[r2SCAN meta-GGA] In₅B₂Sb₃As₄ (R3m): volume = 26.7 Å³/atom